We ran DFT-r2SCAN on carbon incorporated on the oxygen sublattice complexed with a vacancy on the oxygen sublattice (C(O)–V(O)) in monoclinic gallia (4-fold Ga-coordinated O site (mean distance 2.01 Å) and 3-fold Ga-coordinated O site (mean distance 1.87 Å), total magnetic moment 1 μB for q = +3 and 0 μB for q = +2) (remark: one charge is never the lowest (negative U); the pair isn't bound at some charges) and found that its mass-weighted atomic displacement between the relaxed +3 and +2 charge states is 2.43 amu^½ Å and its maximum atomic displacement between charge states +3 and +2 is 0.15 Å.

We ran DFT-HSE06 on a native oxygen interstitial (O(i)) in orthorhombic HfO2 (hafnium dioxide) (Pca21, orthorhombic) (spin state with total moment 0 μB for defect charge 0 and 1 μB for defect charge -1) (remark: one charge is never the lowest (negative U)) and found that its mass-weighted atomic displacement between the relaxed 0 and -1 charge states is 4.14 amu^½ Å and its maximum atomic displacement between charge states 0 and -1 is 0.42 Å.

When a substitutional platinum dopant (Pt(C)) in cubic C (carbon) (Fd-3m, cubic) (μ_tot(q = 0) = 2 μB, μ_tot(q = -1) = 3 μB, q = 0 in a metastable atomic configuration) is calculated with DD-r²SCAN, the mass-weighted atomic displacement between the relaxed 0 and -1 charge states is 1.14 amu^½ Å and the maximum atomic displacement between charge states 0 and -1 is 0.10 Å.

We ran HISS on germanium incorporated on the aluminum sublattice (Ge(Al)) in sapphire (aluminium oxide) (spin state with total moment 1 μB for defect charge 0 and 0 μB for defect charge -1) (remark: one charge is never the lowest (negative U)) and found that its mass-weighted atomic displacement between the relaxed 0 and -1 charge states is 2.14 amu^½ Å and its maximum atomic displacement between charge states 0 and -1 is 0.18 Å.

We ran DFT-HSE06 on boron incorporated on the silicon sublattice complexed with magnesium incorporated on the silicon sublattice (B(Si)–Mg(Si)) in 4H-silicon carbide (both defects at cubic (k) sites of the Si sublattice, net magnetic moment 3 μB at q = 0 and 2 μB at q = -1, not the lowest-energy form but a metastable one at q = -1) (remark: the spin is unsure) and found that its mass-weighted atomic displacement between the relaxed 0 and -1 charge states is 0.74 amu^½ Å and its maximum atomic displacement between charge states 0 and -1 is 0.05 Å.